{"compound": "BaSrCa2S4", "space_group": "Cmmm", "method": "DFT (PBEsol)", "ε_s": 16.9}
{"compound": "Rb2InBiBr6", "space_group": "R3", "method": "DFT (PBEsol)", "remark": "doubtful", "ε_s": 16.4}